At the r2SCAN+rVV10 level, a (101)-oriented surface of TlBi<sub>15</sub>O<sub>8</sub>F<sub>32</sub> [P1] shows a surface energy of 0.6 J/m².
According to r2SCAN+rVV10, a (010)-oriented surface of OsSiTe [Pmn2<sub>1</sub>] has a surface energy of 1.2 J/m².